KPtGe₂(150) slab (Cmcm, no. 63); DFT-r2SCAN (remark: perhaps lowered by a distortion); specific surface energy 0.50 J/m^2
ZrS(001) slab (P4/nmm, no. 129); BEEF-vdW, on RPBE's structures; adsorption energy ΔE_O calculated with the BEEF-vdW functional -0.61 eV
Rb₃Ca₂F₇ (I4/mmm, no. 139); DFT-r2SCAN; enthalpy of formation -3.58 eV/atom
Y2Ru2Si2C (C2/m); DFT-r2SCAN; total magnetic moment per atom 0.00 μB/atom